Simulation summary

At the HSE06 level, Sr$_{2}$BaAl (P4mm, no. 99) shows a calculated energy band gap of 0.00 eV.
According to Hartree-Fock, AlCu2ScSe4 (#121) (+0.5% (001) biaxial strain) has a calculated energy band gap of 8.91 eV.
According to OFR2, AgBSe$_{2}$ (I-42d, no. 122) has a calculated energy band gap of 1.81 eV.
According to HSE06, Pd$_{3}$Ag$_{2}$AuO$_{6}$ (P2/m, no. 10) has a calculated energy band gap of 0.00 eV.
At the HSE06 level, Ta$_{2}$W$_{2}$Ru (I4/mmm, no. 139) shows a calculated energy band gap of 0.00 eV.
According to r2SCAN, CaAg$_{4}$P$_{2}$ (Cmmm, no. 65) (+1.6% biaxial strain in (001), no Poisson relaxation) has a calculated energy band gap of 0.00 eV.
At the sX-LDA level, In$_{5}$Br$_{3}$I$_{2}$ (C2/m, no. 12) shows a calculated energy band gap of 1.27 eV.
At the HSE12 level, HfTaCd (P4/nmm) shows a calculated energy band gap of 0.00 eV.